Calculated properties

- Sc2ZrIn [P4/mmm]: r²SCAN density 5.34 g/cm³, cohesive energy 4.35 eV/atom, states at Fermi level 0.677 per eV per atom
- Sc₂PdPt [No. 225]: r²SCAN width of the hyperbolic range of photon energy 0.00 eV, chroma C* 34, lightness L* 74, redness a* 1, yellowness b* 34, least plasma energy over polarisations 6.07 eV